Calculated properties

formula  system  method  remark  result
amorphous Si$_3$N$_4$ with 4.3 NH$_2$ and 4.3 NH per 100 Å² of surface  reaction C5H7O2* + H* → Hacac at a full inhibitor layer of acetylacetone (enol) (bound by Hacac + NH2* → C5H7O2* + NH3; 3.4 per nm²), 1.16 nm² surface unit cell  r²SCAN+rVV10  this method missed its lab check on layers' densities and losses; a higher saddle may lie on the way; from a constrained structure, not a true saddle; its edge-sharing tetrahedra may be unusually reactive; one patch of a glass that a learned potential made; the slab has a lower form  energy barrier to reaction 4.23 eV
SiO$_2$(101) surface (α-cristobalite) bearing 4.9 OH/nm² as single silanols  reaction O-Hf(NEtMe)3* + H2Se → O-Hf(NEtMe)2(SeH)* + HNEtMe (co-reactant's ligand exchange; following O-H* + Hf(NEtMe)4 → O-Hf(NEtMe)3* + HNEtMe; the grafted Hf is bonded to one O and one OH of the surface), surface cell area 1.63 nm²  RPBE//r²SCAN+rVV10  r2SCAN+rVV10 missed its lab check on barriers; a lower path may exist  surface reaction barrier from the adsorbed reactant, E$_{act}$ 0.50 eV; transition-state energy relative to the separated reactants 0.66 eV
amorphous HfO2 with 6.7 OH per nm²  reaction [C5H7O2]* + Hf(NEtMe)4 → NEtMe* + [C5H7O2]Hf(NEtMe)3* (Hf(NEtMe)4 = tetrakis(ethylmethylamido)hafnium) at a full inhibitor layer of acetylacetone (enol) (bound by Hacac + OH* → C5H7O2* + H2O; 3.3 per nm²), 1.19 nm² cell  ωB97M-V//r²SCAN+rVV10  not checked against measurements; a higher saddle may lie on the way; an unconfirmed saddle; crowded by its periodic images; one patch of a glass that a learned potential made  E$_{TS}$ − E$_{IS}$, with the adsorbed state as initial state (IS) 2.28 eV
stepped Si(001)-(2×1) with rebonded SB steps, H-terminated except at the reaction site  reaction SiH3Cl(g) → SiH2Cl* + H* (dissociative adsorption) at two neighbouring rebonded atoms at a step's foot (bare Si and bare Si), surface cell area 4.73 nm²  rev-vdW-DF2//r²SCAN+rVV10  r2SCAN+rVV10 missed its lab check on barriers; a barrierless path may exist  surface reaction barrier from the adsorbed reactant, E$_{act}$ -0.08 eV; transition-state energy relative to the separated reactants -0.46 eV; activation energy for the back reaction 2.09 eV; overall kinetic barrier (largest cumulative energy climb between any state and a later one) 0.00 eV
wurtzite CoO(0001) with 5.7 bridging OH per nm² (a model of native cobalt oxide)  reaction C6H6N* + H* → aniline at a full inhibitor layer of aniline (bound by aniline + OH* → C6H6N* + H2O; 3.6 per nm²), 1.40 nm² surface unit cell  optB88-vdW//r²SCAN+rVV10  r2SCAN+rVV10 missed its lab check on layers' densities and losses; a lower path may exist; this method nearly closes the oxide's gap  energy barrier to reaction 0.79 eV
(0001) surface of LaF$_3$  ligand transfer F* + HCl → Cl* + HF, which hands Cl to a top La atom (originally bonded to 9 F), surface unit cell of 1.33 nm²  HSE06-D3(BJ)//r²SCAN+rVV10  r2SCAN+rVV10 missed its lab check on barriers  forward activation barrier starting from the adsorbed reactant 0.15 eV; transition-state energy relative to the separated reactants -0.40 eV; E$_{TS}$ − E$_{products}$(ads) 0.37 eV; effective activation energy E$_a$,eff (largest uphill climb from any state to a later one, desorption included) 0.46 eV
hydroxylated ZrO$_2$($\bar{1}$11) in the monoclinic phase, with 4.5 bridging OH/nm²  reaction C4H10O3P* + H2O → BuPO3H2 + OH* at a full inhibitor layer of butylphosphonic acid (bound by BuPO3H2 + OH* → PC4H10O3* + H2O; 4.5 per nm²), 1.33 nm² surface unit cell  HSE06-D3(BJ)//r²SCAN+rVV10  r2SCAN+rVV10 missed its lab check on layers' densities and losses; a higher saddle may lie on the way; the reference surface relaxed to a lower form  E$_{TS}$ − E$_{IS}$, with the adsorbed state as initial state (IS) 0.81 eV; transition-state energy relative to the separated reactants 0.47 eV
clean Mo(110) surface  reaction MoO2Cl2 → MoO2Cl2* (between the inhibitors) at a full inhibitor layer of butylamine (bound by BuNH2 → C4H10N* + ½ H2; 5.9 per nm²), less one molecule per cell,, 1.54 nm² surface unit cell  r²SCAN+rVV10  not checked against measurements; the adsorbed precursor is ionized, so this holds only at about one per cell; the inhibitors move aside, over an unknown barrier; the top may be a constrained point on the way into the layer  E$_{TS}$ − E$_{IS}$, with the adsorbed state as initial state (IS) 1.11 eV
amorphous Al$_2$O$_3$ surface with an OH density of 7.2 nm⁻²  reaction OH* + nPrCOOH → C4H7O2* + H2O (nPrCOOH = butanoic acid), 1.11 nm² surface unit cell  optB88-vdW//r²SCAN+rVV10  r2SCAN+rVV10 missed its lab check on barriers; one patch of a glass that a learned potential made; the slab has a lower form  E$_{TS}$ − E$_{IS}$, with the adsorbed state as initial state (IS) 0.52 eV; transition-state energy relative to the separated reactants -1.04 eV
fluorinated wurtzite ZnO(10-10), with 11.9 F per nm²  ligand transfer F* + SiCl3(CH3) → Cl* + SiFCl2(CH3), which hands Cl to a top Zn atom (originally bonded to 4 F and 1 O), 1.34 nm² cell  rev-vdW-DF2//r²SCAN+rVV10  r2SCAN+rVV10 missed its lab check on barriers; the surface is metastable, as it has a lower form  forward activation barrier starting from the adsorbed reactant 0.60 eV; transition-state energy relative to the separated reactants 0.17 eV; E$_{TS}$ − E$_{products}$(ads) 0.93 eV; effective activation energy E$_a$,eff (largest uphill climb from any state to a later one, desorption included) 0.60 eV
Si$_{0.5}$Ge$_{0.5}$(100)-(2×1), with one Cl on each dimer atom  etch step Cl2(g) → Cl (held as an anion, near the surface but with no covalent bond to it) + Cl (on the site's own Si and its neighbour Ge), with the surface's Si-Ge parted (the first reaction of Cl2 near the Si-Si back bond of (*Ge)(*GeCl)(*Si)SiCl), surface unit cell of 1.22 nm²  HSE06-D3(BJ)//r²SCAN+rVV10 with a ωB97M-V cluster correction  r2SCAN+rVV10 missed its lab check on barriers; another bond may react more easily; one random arrangement of the alloy  forward activation barrier starting from the adsorbed reactant 0.92 eV; transition-state energy relative to the separated reactants 0.74 eV; energy barrier for the back reaction 0.53 eV; overall barrier height, max(E$_j$ − E$_i$) for state j after state i 0.92 eV
otherwise clean GaN(10-10)  reaction OH* → O* + H* (decomposition of an adsorbed fragment; the group's H moves to a surface N atom that is three or more bonds from its site, and its O atom bonds to a surface Ga atom that is two bonds from its site) at two bonded surface atoms (Ga-OH and N-H), 1.32 nm² cell  r²SCAN+rVV10  this method missed its lab check on barriers  ΔE‡ 1.47 eV; activation energy for the back reaction 0.66 eV